Computed values

mBEEF run on L21 TaCo₂Al finished: V/N = 12.7 Å³ per atom
AM05 run on In₆Sb₂SeS₃ [Amm2] finished: DOS within ~0.4 eV of EF = 0.322 states/eV per atom
MACE-MPA-0 (machine-learned potential) run on IrPtAl₄ [C2/m] finished: formation energy from the elements = -0.71 eV/atom
r²SCAN run on HfV₂C₂ [Immm] finished: V/N = 12.0 Å³ per atom
r²SCAN run on PbGeSi4 [Imm2] finished: compression modulus = 74 GPa
TM run on BaWAs₃ [C2/m], at a pressure of 3 GPa finished: DOS within ~0.2 eV of EF = 0.352 states/eV per atom
GFN1-xTB (tight binding) run on In₂Al₃P₄Sb [R3m], ε_biax = +2% in the (112̄0) plane, all other strains zero finished: ΔE vs. the undeformed cell = 8.594 meV per atom, half-trace of the in-plane stress tensor (compression negative) = 2.853 GPa
GGA-PBEsol run on VMoP₂ [P3̄m1] finished: compression modulus = 214 GPa